O trapped at a vacancy of Co in cobalt disilicide in Fm$\bar{3}$m (O next to 2 Si) was studied in r2SCAN+rVV10 on rescaled r2SCAN geometries (remark: not checked against measurements), where its vacancy trapping energy of interstitial oxygen neglecting zero-point energy (positive when trapping is favorable) equals 1.20 eV and its vacancy trap binding energy for the oxygen interstitial (attraction positive, r2SCAN ZPVE included) equals 1.20 eV.
Within r2SCAN+rVV10 on rescaled r2SCAN geometries, O trapped at a vacancy of N in AlTi$_2$N in P6$_3$/mmc (O next to 6 Ti) (remark: not checked against measurements) is found to have a vacancy trapping energy of interstitial oxygen neglecting zero-point energy (positive when trapping is favorable) of 2.51 eV and a vacancy trap binding energy for the oxygen interstitial (attraction positive, r2SCAN ZPVE included) of 2.51 eV.
O trapped at a vacancy of W in tungsten semicarbide in P$\bar{3}$1m (O next to 3 W and 1 C) was studied in PBEsol on rescaled r2SCAN geometries (remark: not checked against measurements), where its vacancy trapping energy of interstitial oxygen neglecting zero-point energy (positive when trapping is favorable) equals 1.47 eV and its vacancy trap binding energy for the oxygen interstitial (attraction positive, r2SCAN ZPVE included) equals 1.47 eV.